MgZn₃Se₄ (P4̄3m), Pd incorporated on the Zn sublattice, alloy with ordered site occupancies / r²SCAN (remark: this charge state isn't settled) / net atomic charge of Pd from Bader analysis, defect charge state +1: 0.37 e